HfO2, tetragonal, S.G. P42/nmc, cation sites 3.12% Ca and 3.12% Mo, relaxed lattice parameters and positions (zero stress), one Hf30CaMoO64 SQS, no configurational averaging
functional: HSE06
remark: not checked against measurements; the tetragonal cell is distorted, and is tetragonal only on average
theoretical bandgap energy (counting any defect levels): 3.96 eV

amorphous In-Ga-Zn oxide (In:Ga:Zn = 1:3:2), O atom (bonded to 2 Ga and 1 Zn; 3.49 Å from the defect) at interstitial H (charge +1; as a hydroxyl; nearest metals Ga at 2.4 Å, Zn at 2.6 Å, Ga at 2.7 Å, Ga at 2.9 Å and Zn at 3.0 Å)
functional: r²SCAN
remark: such values missed their lab check; a learned potential made the glass
¹⁷O quadrupolar coupling constant C_Q: 5.94 MHz
quadrupolar asymmetry parameter ηQ: 0.20

Pt(CH2CHCH2)(a) → Pt(CH2CCH2)(a) + H(a) on the Pt(111) facet
functional: harmonic transition-state theory on optB88-vdW//rev-vdW-DF2
remark: the same calculation in rev-vdW-DF2 missed its lab check on barriers
log10 k_fwd (s⁻¹) at 200 °C: 1.5
log10 k_fwd (s⁻¹) at 300 °C: 3.5
log10 k_fwd (s⁻¹) at 400 °C: 4.9
lg(k_rev/s⁻¹) at 300 °C, site-normalised, unit coverages: 5.6

the aqueous cleavage of the Sn-O bond of Sn(OH)3-OSn(OH)3 (a cluster model of SnO2) by H3PO4, 6 further explicit waters, etchant at 1 mol/L, a path on which the metal first binds the new group
functional: LC-ωPBE-D3(BJ)/SMD//B3LYP-D4
remark: this method missed its lab check; the metal has fewer neighbors than in many solids, so may react far more easily than its film; the metal may hold too few waters; ωB97M-V's barriers on metals are below measured ones; forms with a further bridge, which can be much lower, were left out
ΔG‡(25 °C, largest rise from reactants or any earlier minimum): 70.2 kJ/mol
log10 of the reaction rate per bond in 1/s from the Eyring equation at 25 °C with 1 M etchant: 0.5

reaction AlCl3* → AlCl2* + Cl* on Al-terminated γ-TiAl(110) precovered with 8.8 CH3 per nm², cell cross-section 1.37 nm^2
functional: rev-vdW-DF2
remark: this method missed its lab check on clean surfaces' barriers; the surface itself rearranges; the layer rearranges into a lower form than its reference; the layer has a lower arrangement that the search missed; counts from the reactant's rearranged layer; the search may have missed a lower arrangement of the layer; may include a further rebuilding of the surface; the layer is metastable; no saddle, and the path may rise further
energy barrier of the proposed pathway from the adsorbed reactant: 0.13 eV

MoSi2 in I4/mmm, Cr migration by the interstitial mechanism
functional: optB86b-vdW on r2SCAN geometries
remark: not checked against measurements; may not be converged with the cell's size
transition-state solution energy of Cr, highest saddle, vs. elemental bulk Cr: 6.59 eV

GaAs(110) clean surface, reaction Si2H6(g) → SiH3* + SiH3* (dissociative adsorption; SiH3 goes to the Ga atom and SiH3 to the As atom) at two top atoms that face each other across a trough (bare Ga and bare As), periodic surface cell, 1.35 nm²
functional: transition-state theory on r2SCAN+rVV10
remark: this method missed its lab check on barriers
log₁₀ of the rate of crossing the barrier from the gas, per free site, in s⁻¹, at p = 1 Torr and T = 400 °C: -6.3
log₁₀ of the rate of crossing the barrier from the gas, per free site, in s⁻¹, at p = 1 Torr and T = 550 °C: -4.8
log₁₀ of the rate of crossing the barrier from the gas, per free site, in s⁻¹, at p = 1 Torr and T = 700 °C: -3.8
log10 of the rate constant in s⁻¹ from the adsorbed state at 400 °C: 0.3
log10 of the rate constant in s⁻¹ from the adsorbed state at 550 °C: 2.5
log10 of the rate constant in s⁻¹ from the adsorbed state at 700 °C: 4.0

crystalline HfF4 in C2/c, etch reaction HfF4(s) + 3 Hdmae(g) → HfF(dmae)3(g) + 3 HF(g) (dmae = 2-dimethylaminoethoxide)
functional: HSE06-D3(BJ)//r2SCAN+rVV10
remark: only r2SCAN+rVV10 has a lab check's verdict
overall reaction energy per atom removed: 2.39 eV

nitrided SiO2/4H-SiC(11-20), N atom (bonded to 3 Si at 1.75 to 1.77 Å; 5.1 Å from the defect's centre; 0.9 Å into the 4H-SiC from the interface) at interstitial H (charge -1; 3.5 Å into the amorphous SiO2 from the interface) in a stack
functional: PBEsol ΔSCF on HSE06 geometries
remark: atoms' shifts narrowly missed their lab check; one small model of the interface
N 1s core-electron binding energy (CEBE) from the 4H-SiC VBM, with one-line calibration to experiment: 396.37 eV

4H-SiC in P6_3mc, pair made of a Cl atom occupying a C lattice site and a Sc atom occupying a Si lattice site, energetically preferred configuration in each charge state
functional: HSE06
remark: not checked against measurements
ε(+1/0) − E_VBM at ΔV/V = -1.5% (hydrostatic): 2.667 eV
ε(+1/0) − E_VBM at ΔV/V = +1.5% (hydrostatic): 2.613 eV
Fermi level above EV at which the stable charge state changes between +1 and 0, with -2% biaxial strain in the (001) plane: 2.606 eV
Fermi level above EV at which the stable charge state changes between +1 and 0, with +2% biaxial strain in the (001) plane: 2.468 eV
(+1/0) charge transition level above the VBM at -1% strain under uniaxial stress along [100], most favorable defect orientation: 2.571 eV
(+1/0) charge transition level above the VBM at +1% strain under uniaxial stress along [100], most favorable defect orientation: 2.582 eV

aqueous [Pd(C3H2O4)(OH)(H2O)]⁻ ion, square planar, singlet, ligand bound by 2 carboxyl O; ligand, in any protonation state: malonate
functional: ωB97M-V/SMD//B3LYP-D4 with 12 explicit outer waters
total intrinsic atomic orbital (IAO) charge on the outer waters: -0.27 e

bimolecular gas-phase exchange MoOF4 + Al(C2H5)3 → MoO(C2H5)F3 + Al(C2H5)2F
functional: r2SCAN-D4//ωB97X-D3(BJ)
remark: not checked against measurements
enthalpy change at 298 K from the separated reactants to the singlet activated complex of step 2 of 2: -60.3 kJ/mol

Al3Cu2 in P-3m1, free-standing 0.86 nm diameter [0001] nanowire, 20 atoms per unit cell, composition Al12Cu8, T = 300 K, transport along the wire axis
functional: RPBE on rescaled r2SCAN geometries
remark: not checked against measurements; very sensitive to the Fermi level
ballistic conductance at -0.2 eV relative to the Fermi level: 4.01 G₀
ballistic conductance at -0.1 eV relative to the Fermi level: 4.38 G₀
ballistic conductance at +0.1 eV relative to the Fermi level: 2.55 G₀
ballistic conductance at +0.2 eV relative to the Fermi level: 3.79 G₀

α-cristobalite SiO2(101) with 4.9 single silanols per nm², reaction O-SiH2(NHtBu)* + N2O → O-SiH(NHtBu)(OH)* + N2 (oxidant's insertion; following O-H* + SiH2(NHtBu)2 → O-SiH2(NHtBu)* + tBuNH2; the grafted Si is bonded to one O of the surface), 1.63 nm² cell
functional: r2SCAN+rVV10
remark: charges from the smooth valence density
transition-state Bader charge of the reacting silicon atom: 2.90 e
transition-state Bader charge of the reacting hydrogen atom: -0.39 e
transition-state Bader charge of the reacting nitrogen atom: 0.05 e
transition-state Bader charge of the reacting oxygen atom: -0.51 e

amorphous 3:1:1 indium-gallium-zinc oxide, In atom (bonded to 6 O; 3.42 Å from the defect) at an O vacancy (charge +2; the missing O was bonded to 1 In and 2 Ga; nearest metals Ga at 2.1 Å, Ga at 2.2 Å, In at 2.8 Å, In at 3.4 Å and In at 3.5 Å)
functional: r²SCAN
remark: such values missed their lab check, which had only other elements; a learned potential made the glass
nuclear quadrupole interaction constant C_Q(¹¹⁵In): -298 MHz
quadrupolar asymmetry parameter ηQ: 0.31

the reaction Nb(CH3)3Cl2* → Nb(CH2)(CH3)2Cl2* + H* on Si-terminated NbSi2(10-12) precovered with 3.3 N(CH3)2 per nm², 1.53 nm² cell
functional: harmonic transition-state theory on r2SCAN+rVV10//rev-vdW-DF2
remark: the same calculation in rev-vdW-DF2 missed its lab check on clean surfaces' barriers; the layer rearranges into a higher form than its reference, and a lower one may exist; the search may have missed a lower arrangement of the layer; may be too fast, as any rise to the separated fragments isn't counted
log10 k_fwd (s⁻¹) at 200 °C: 8.9
log10 k_fwd (s⁻¹) at 300 °C: 9.7
log10 k_fwd (s⁻¹) at 400 °C: 10.2
log10 of the reactive sticking coefficient at 300 °C, neglecting site blocking by the layer: -4.5

amorphous Ga-Zn-O with Ga:Zn = 2:1, Zn atom (bonded to 4 O; 2.52 Å from the defect) at interstitial H (charge -1; as a hydroxyl; nearest metals Ga at 2.5 Å, Zn at 2.5 Å, Ga at 2.5 Å, Ga at 2.7 Å and Ga at 2.8 Å)
functional: LAK on r2SCAN geometries
remark: such values missed their lab check; a learned potential made the glass; metals trap two of the electrons
⁶⁷Zn C_Q: -13.5 MHz

(2×2) phase of fcc-site O on Ir(111) at 1/4 ML coverage, C atom (bonded to H and 2 C, and to O of the surface) of intact adsorbed CpH, adsorption density 0.98 nm⁻²
functional: r2SCAN on r2SCAN+rVV10 geometries
remark: a bond of the surface opens
Bader effective charge of carbon in the ground state: 0.49 e
q_Bader(C) with the core hole (hole charge included): -0.53 e
increase in the adsorbate's Bader electron population with the core hole (an overestimate of the charge transfer): 1.02

TiC in Fm-3m, vacancy-mediated Rh diffusion, replacing titanium, with a titanium-site vacancy as its partner
functional: r²SCAN
remark: not checked against measurements; an upper bound; a lower path may be missing; activation energies built on it missed their lab check
migration barrier in all three dimensions: 5.32 eV
highest transition-state energy among the impurity hops, referenced to the ground-state impurity–vacancy complex: 4.44 eV

amorphous In-Zn-O with In:Zn = 1:1, Zn atom (bonded to 4 O; 2.48 Å from the defect) at interstitial H (charge -1; as a hydroxyl; nearest metals Zn at 2.5 Å, Zn at 2.6 Å, Zn at 2.7 Å, In at 2.9 Å and Zn at 3.2 Å)
functional: r²SCAN
remark: not checked against measurements; a learned potential made the glass; it may ionize in a larger cell; metals trap two of the electrons, and in HSE06 such forms are almost never as stable as charge +1; without the cell's charged background, about 0.2 eV higher per unit of positive charge; with the core hole its sign may differ
Zn 1s binding energy shift in the initial-state approximation, relative to the Zn mean in the pristine film: 0.29 eV
initial-state Zn 1s core-level binding energy shift relative to the same atom in the defect-free structure: 0.06 eV

In2O3 (Ia-3) with Ce on 3.12% of the In sites (9.5×10²⁰ cm⁻³), periodic array of neutral dopants, site beside 6 O, at the undoped r2SCAN lattice, site symmetry 2
functional: r²SCAN
remark: the same calculation in HSE06 missed its lab check; another form is close in energy, and other methods may prefer it; dopant states pin the Fermi level, so the carrier count is an estimate
[m_opt(SOC) − m_opt(no SOC)]/m_opt(no SOC) for the rigid-band pristine host with the same number of electrons: 0.0 %

a free-standing (101) film of 6 cation layers cut from anatase (I41/amd) TiO2, 2×1 cell, bare, doped with 1 Be for Ti and 1 O vacancy per 39 Å² cell, dopants in the outermost cation layer
functional: r2SCAN+rVV10
remark: not checked against measurements
solution energy (taking up wurtzite BeO and giving off rutile TiO2): 1.336 eV per Be
doping-induced change in the vacuum level difference (dopant-side surface minus opposite surface): 0.14 eV

Cu substituting for Si at the coincidence interface of tetragonal MoSi2(110) with Ti-terminated TiN(111), most compressed Si site, solute density 1/0.71 nm⁻², coincidence cell 4:9, twist 0.1°, ε(TiN) = 0.9%, 0.6%
functional: r²SCAN
remark: not checked against measurements; an idealized interface, with no sites tried inside the TiN
impurity segregation energy with respect to a substitutional lattice site in bulk MoSi2 (negative if bound): -0.32 eV

monoclinic Ga2O3, interstitial P, +5 charge state, 1 × 10²⁰ defects per cm³, excluding phonon scattering by free carriers
functional: r2SCAN + T-matrix and Boltzmann transport
remark: this method missed its lab check on dopants that give free carriers; the defect's scattering is probably a little low; rough, as a distortion around the defect is nearly unstable
avg. phonon-defect scattering rate (ΔIFC only, f = 1.5 THz): 100 ns⁻¹
avg. phonon-defect scattering rate (ΔIFC only, f = 2 THz): 170 ns⁻¹
avg. phonon-defect scattering rate (ΔIFC only, f = 3 THz): 370 ns⁻¹
avg. phonon-defect scattering rate (ΔIFC only, f = 4 THz): 260 ns⁻¹
avg. phonon-defect scattering rate (ΔIFC only, f = 6 THz): 250 ns⁻¹